Simulation summary

ωB97M-V//ωB97X-D3(BJ) predicts that gas-phase cleavage of the Co⁺–Cl bond in CoCl⁺ to give Co⁺ and Cl (remark: not checked against measurements; the double hybrid and the other functionals disagree) has a dissociation energy D_0 of 2.66 eV. ωB97M-V//ωB97X-D3(BJ) predicts that the gas-phase dissociation AsH(vinyl)⁺ → As(vinyl)⁺ + H (remark: not checked against measurements) has a dissociation energy D_0 of 3.03 eV. ωB97M-V//ωB97X-D3(BJ) predicts that the gas-phase dissociation MoCpMe2⁺ → MoCpMe⁺ + CH3 (remark: not checked against measurements; a ground state's spin is unsure) has a dissociation energy D_0 of 2.30 eV. ωB97M-V//ωB97X-D3(BJ) predicts that the gas-phase dissociation TiCpF2⁺ → TiCpF⁺ + F (remark: not checked against measurements) has a dissociation energy D_0 of 4.69 eV. ωB97M-V//ωB97X-D3(BJ) gives the gas-phase dissociation AlMe2(GeH3)⁻ → AlMe2 + GeH3⁻ (remark: not checked against measurements) a dissociation energy D_0 of 1.80 eV. ωB97M-V//ωB97X-D3(BJ) gives the gas-phase dissociation nHexNH2⁺ → CH3CH2CH2CH2CH2CH2 + NH2⁺ (parent molecule: hexylamine) (remark: not checked against measurements) a dissociation energy D_0 of 6.22 eV. ωB97M-V//ωB97X-D3(BJ) gives the gas-phase dissociation HfCl2(OMe)2⁻ → HfCl(OMe)2⁻ + Cl (remark: not checked against measurements) a dissociation energy D_0 of 4.87 eV. ωB97M-V//ωB97X-D3(BJ) predicts that the gas-phase dissociation MoCp(NH2)⁺ → Mo(NH2)⁺ + Cp (remark: not checked against measurements) has a dissociation energy D_0 of 4.61 eV. ωB97M-V//ωB97X-D3(BJ) predicts that V(OH)⁺ → V⁺ + OH (gas phase) (remark: not checked against measurements) has a dissociation energy D_0 of 4.19 eV. ωB97M-V//ωB97X-D3(BJ) gives the gas-phase dissociation AlH(tBu)⁺ → Al(tBu)⁺ + H (remark: not checked against measurements) a dissociation energy D_0 of 2.52 eV. ωB97M-V//ωB97X-D3(BJ) gives the gas-phase dissociation AlBr3(NCMe)⁺ → AlBr2(NCMe)⁺ + Br (NCMe: acetonitrile) (remark: not checked against measurements) a dissociation energy D_0 of 0.99 eV. ωB97M-V//ωB97X-D3(BJ) gives the gas-phase dissociation Mo(SiMe3)F5⁻ (in loosely held pieces) → Mo(SiMe3)F4 + F⁻ (remark: not checked against measurements; spin-contaminated; lacks the spin-orbit correction) a dissociation energy D_0 of 4.17 eV.